Computed values

A Si-for-As substitution in SnLa4AsS2 [P2/m, monoclinic] (site fraction 1/4) was studied in r²SCAN+SOC, where its density of states within about 0.4 eV of the Fermi energy equals 0.313 states/eV per atom.